Task: estimate the r2SCAN result for Sn occupying Si sites at the (211) twin boundary of C11b WSi2 (ground-state solute position, one solute per 0.85 nm² of boundary).
Answer: r_min(Sn–Si) measured from the solute 2.63 Å, r_min(Sn–W) measured from the solute 2.76 Å, Bader charge of the Sn solute 0.33 e and Voronoi volume of the Sn solute 16.4 Å3